First-principles data

rocksalt YSb [Fm-3m] by B3LYP => single-crystal elastic constant C33 135 GPa, single-crystal elastic constant C44 31.5 GPa, single-crystal elastic constant C66 31.5 GPa